unsupported 6-cation-layer (001) slab cleaved from ferroelectric o-Hf₀.₅Zr₀.₅O₂ (Pca21), polar axis c, Hf and Zr in alternate planes, 1×2 cell, with 2 × (OH⁻ added on the positive face and H⁺ added on the negative face), doped with 2 Nd for Hf and 1 O vacancy per 53 Å² cell, dopants in the outermost cation layer at the polarization's positive face by one-shot HSE06 on r2SCAN+rVV10 orbitals and geometries (remark: not checked against measurements; includes a lasting rearrangement of the host) → ΔE_sol for host + hexagonal Nd₂O₃ → Nd-doped host + monoclinic HfO₂ -0.608 eV per Nd
unsupported 6-cation-layer (100) slab cleaved from ferroelectric o-ZrO₂ (Pca21), polar axis c, 1×2 cell, bare, doped with 2 Nd for Zr and 1 O vacancy per 51 Å² cell, dopants in the second cation layer by r2SCAN on r2SCAN+rVV10 geometries (remark: not checked against measurements) → ΔE_sol for host + hexagonal Nd₂O₃ → Nd-doped host + monoclinic ZrO₂ 0.662 eV per Nd, Δ(E_vac,near − E_vac,far) on doping (faces near to and far from the dopants) -0.67 eV